First-principles data

r²SCAN run on Co₂Pd (space group P6̄2m, #189), neutral palladium-site vacancy, 36-atom cell, Pd-rich finished: formation energy E_f = 1.59 eV
PET-MAD-S 1.6 (machine-learned potential) run on ordered Zr₀.₈₇₅Ti₀.₁₂₅N (space group P4/mmm, #123), neutral interstitial boron atom, 32-atom cell, from the pure elements finished: formation energy E_f = 3.09 eV